clean Mo(110), reacted WCl6 (split into Cl2W (on Mo) and 4 × Cl (on Mo)), coverage 0.89 per nm² by r2SCAN on r2SCAN+rVV10 geometries (remark: other products may be lower) -> work function with the adsorbate 4.71 eV
bare Cu(100), adsorbed atomic H, coverage 0.99 per nm² by r2SCAN on r2SCAN+rVV10 geometries -> work function with the adsorbate 4.59 eV